Computed values

Cs2RbSbF6 (Fm-3m) | HSE06 | absorption edge at α = 10 μm⁻¹: 5.264 eV | reflectance R at λ = 589 nm: 4.535 % | index of refraction at 589 nm: 1.541 | k at 589 nm: 0.000 | index of refraction at 193 nm: 0.799 | k at 193 nm: 0.297
TiCoScSi2 (C2/m), +3% (100) biaxial strain | PBEsol | volume per atom: 15.1 Å³/atom
NiPd5Al6 (Immm) | r²SCAN | average DOS within approximately ±0.4 eV of the Fermi level: 0.322 states/eV per atom
Sr2Ni6Sn (C2/m) | PBEsol | volume per atom: 16.3 Å³/atom
ordered GeS1.5Te0.5, free-standing 2D crystal, in-plane εxx = εyy = +1.6% | SCAN+rVV10 | electron work function: 5.54 eV
SrHfSn2O6 (F-43m) | HSE06 | ΔEf: -2.32 eV atom⁻¹
Mo5Nb2 (R-3m) | PET-OMat-S (machine-learned potential) | volume per atom: 16.4 Å³/atom
ordered Zr0.5Ti0.5NiSi (R3m), lattice fixed to that of ZrTiPt2Si2 | HSE06 | nearest-neighbor distance averaged over all atoms: 2.505 angstrom | mean distance between the nickel site and the 8 closest atoms: 2.585 angstrom
Cu6Ta7 (R-3m) | LDA | average DOS within approximately ±0.4 eV of the Fermi level: 0.771 states/eV per atom
HgMg2S2Te (I-4m2) | HSE06 (remark: doubtful: it includes the strain energy of another functional's geometry) | ΔEf: -0.90 eV atom⁻¹
La6IrO12 (R-3) | SevenNet-l3i5+D3(BJ) (machine-learned potential) | ΔEf: -2.96 eV atom⁻¹
Sb5P, free-standing 2D crystal | PBEsol | ΔEf: 0.21 eV atom⁻¹
tin disulfide (P6_3/mmc) | r2SCAN+D3(BJ) | volume per atom: 22.7 Å³/atom
ordered Zn0.6Hg0.4S0.8Se0.2 (I-4m2) | r²SCAN | hole effective mass mh* harmonically averaged over directions: 0.280 m0
RhCu2Cl6 (R-3) | rVV10 | volume per atom: 21.3 Å³/atom
Zr2I4BrCl (Pm), at 6 GPa | vdW-DF-C09 | average DOS within approximately ±0.2 eV of the Fermi level: 0.360 states/eV per atom